DFT results

## Ir2(SO4)3 (iridium(III) sulfate) (No. 14), (001) slab
r²SCAN results
surface energy: 0.7 J/m2

## Y3Sc7O14 (Cm), (001) surface
GGA-PBEsol results
surface energy: 1.1 J/m2

## Rh2ZnGe (No. 225), (211) slab
r²SCAN results
surface energy: 1.5 J/m2

## K4Cu2Te2S (No. 2), (010) slab
r²SCAN results
surface energy: 0.2 J/m2

## TiNbGaGe3 (No. 5), (10-1) slab
r²SCAN results
surface energy: 1.6 J/m2

## Lu6Mg3O2N2Se6F2 (P-1), (111) surface
r²SCAN+rVV10 results
surface energy: 0.8 J/m2

## SrZn2F6 (No. 162), (11-22) slab
r²SCAN results
surface energy: 0.6 J/m2

## TaNi7P2 (No. 139), (118) slab, non-spin-polarized
r²SCAN results
surface energy: 1.7 J/m2